Calculations on Ag1 Ga1 Zr2 (Fm-3m, no. 225) with DFT-r2SCAN yield a zirconium 4d occupation number per atom of 3.1, a centroid of the occupied Zr 4d PDOS (EF = 0) of -1.77 eV, a silver 4d occupation number per atom of 9.7, a centroid of the occupied Ag 4d PDOS (EF = 0) of -5.42 eV, a gallium 4s occupation number per atom of 1.2 and a centroid of the occupied Ga 4s PDOS (EF = 0) of -6.63 eV.
With r2SCAN shifted to the HSE06 gap, we obtain for Ca2 N4 Np1 Th1 (P2/m, no. 10) a zero-frequency electronic refractive index of 2.77, an optical dielectric constant of 7.68, a refractive index at a wavelength of 589 nm of 2.91, a static electronic birefringence of 0.369, a birefringence at a wavelength of 589 nm of 0.495 and an optical absorption edge at 1 μm⁻¹ (direct transitions only) of 1.18 eV.